Calculated properties

compound & space group & case & method & remark & result & observed \\
\hline
Fe3Co2Ni & P2/m & - & MACE-MPA-0 (machine-learned potential) & - & average volume per atom 11.7 Å^3/atom & - \\
ordered Mo0.25W0.75Se1.5Te0.5 & - & two-dimensional crystal, +1% uniaxial strain in its plane, at right angles to a shortest lattice vector & r2SCAN meta-GGA & doubtful & ionization potential (IP) 4.95 eV & - \\
TiNbMoSi6 & P2 & +2.25% biaxial strain in the (001) plane & LAK & - & near-Fermi-level density of states (DOS, window half-width ≈ 0.2 eV) 0.290 states/eV per atom & - \\
VPt3Se8 & P2/m & - & DFT-LDA & - & net magnetization 0.12 Bohr magnetons per atom & - \\
Cd2SSe & Pm & - & Stillinger-Weber (force field) & - & average volume per atom 26.2 Å^3/atom & - \\
chalcopyrite copper aluminium ditelluride & - & +2.4% uniaxial strain along [110] & DFT (PBE) & - & theoretical minimum direct energy gap 0.947 eV & unstrained CuAlTe2 (chalcopyrite, I-42d): band gap = 2.06 eV (300 K) \\
CuPt-ordered InGaSb2 & R3m & - & DFT-LDA & - & E_f -0.10 eV/atom & - \\
alpha-ferric fluoride & - & +1.5% biaxial strain in the (0001) plane & HSE03 & - & theoretical bandgap 5.16 eV & - \\
niobium monophosphide & P-6m2 & - & SCAN & - & average volume per atom 15.9 Å^3/atom & - \\
Al6As2PSb3 & Cm & - & DFT (PBEsol) & - & electron band mass 0.12 m0 & - \\
scandium(III) nitride & P63/mmc & started as NiAs type & DFT (PBEsol) & doubtful & G_Hill 128.8 GPa; modulus of elasticity (Hill average) 317.6 GPa; Voigt-Reuss-Hill Poisson ratio ν_VRH 0.233; polycrystalline P-wave velocity 9.348 km s⁻¹; polycrystalline transverse sound velocity 5.513 km s⁻¹; θD from elastic constants 804.4 K & ScN (Fm-3m): Debye temperature = 721 K \\
WGeSi & Cm & -1.5% uniaxial strain along [010] & r2SCAN meta-GGA & - & longest Si–X distance (X = first-shell neighbor) 2.736 angstrom; mean transverse strain ε_trans 0.308 % & - \\
ordered LiZn0.25Cd0.75As & P-43m & at 6 GPa & DFT (PBE) & - & lattice constant a 6.044 angstrom; density 5.490 g/cc; mean nearest-neighbor separation 2.583 angstrom; shortest Zn–neighbor distance in the first coordination shell 2.512 angstrom; longest Zn–X distance (X = first-shell neighbor) 2.512 angstrom; volume change -9.477 % & - \\
SrFe2P2O8 & R-3 & - & PBE+U & - & theoretical band gap on the k-point mesh, which may exceed the true gap (0 if below 0.1 eV) 0.35 eV & - \\
NbAg & Pm-3m & - & DFT (PBE) & doubtful: it includes the strain energy of another functional's geometry & E_f 0.54 eV/atom & - \\
RuPtCu2Al8 & C222 & -2.25% biaxial strain in the (001) plane, other dimensions held & DFT (PBE) & - & near-Fermi-level density of states (DOS, window half-width ≈ 0.4 eV) 0.404 states/eV per atom & - \\
scandium orthoaluminate & R3c & - & r2SCAN meta-GGA & - & lowest zone-centre optic mode frequency (negative when imaginary) 241.9 cm-1 & - \\
IrP2 & P21/c & - & DFT (PBEsol) & doubtful & orientationally averaged effective hole mass (harmonic average) 0.408 m0 & - \\
CuZr2 & I4/mmm & - & r2SCAN meta-GGA & - & near-Fermi-level density of states (DOS, window half-width ≈ 0.2 eV) 0.547 states/eV per atom & - \\
Ti3NbB4 & Pm & -3.6% biaxial strain in the (010) plane & DFT (PBE) & - & near-Fermi-level density of states (DOS, window half-width ≈ 0.2 eV) 0.460 states/eV per atom; strain energy per atom 49.27 meV atom⁻¹; ⟨σ∥⟩ (tension positive) -21.24 GPa & - \\
wurtzite gallium(III) antimonide & P63mc & +2.4% uniaxial strain along [11-20], other dimensions held & PBE+D3 & - & lowest zone-centre optic mode frequency (negative when imaginary) 78.24 cm-1 & - \\
rock-salt LaN & Fm-3m & +2% biaxial strain in the (001) plane & DFT (PBEsol) & - & density 6.838 g/cc; mean nearest-neighbor separation 2.589 angstrom; shortest La–neighbor distance in the first coordination shell 2.589 angstrom; longest La–X distance (X = first-shell neighbor) 2.678 angstrom; lattice strain perpendicular to the (001) planes -1.407 % & unstrained LaN (Fm-3m): density = 6.73 g/cm³ \\
Mg3CdGe2Si2N8 & P1 & on the lattice of Mg3ZnGe2Si2N8 & DFT (PBE) & - & electron band mass 0.28 m0 & - \\
Cs2ZrI6 & Fm-3m & - & DFT (PBEsol) & - & average volume per atom 42.7 Å^3/atom & - \\